r2SCAN+rVV10 predicts that Cl2CsTl [R-3m] has a me* (DOS) of 0.50 m_0, a conduction band effective density of states Nc at 300 K of 9e+18 cm^-3, an energy separation between the two lowest conduction bands of 1.96 eV, a mh* of 2.4 m_0, a valence band DOS mass of 7.6 m_0 and a VB effective density of states at 300 K of 5.3e+20 cm^-3.